Calculations on SiPo<sub>2</sub> [No. 14] with r²SCAN yield a bulk modulus of 17 GPa.
With r²SCAN+rVV10, we obtain for Ag<sub>5</sub>Br<sub>2</sub>Cl<sub>4</sub>(11-20) surface [No. 166] a work function of 6.8 eV.
With perturbation theory (r²SCAN), we obtain for thallium indium selenide (TlInSe<sub>2</sub>) [No. 160] (temperature: 300, bands: hse06, carriers: electrons, doping: 19) an electronic permittivity, as AMSET was given it of 10.8.
Calculations on Zr4B4BiS [P-6m2] with GGA-PBEsol yield a density of 7.68 g/cm³, an energy above competing phases of 64 meV/atom and a states at Fermi level of 0.25 per eV per atom.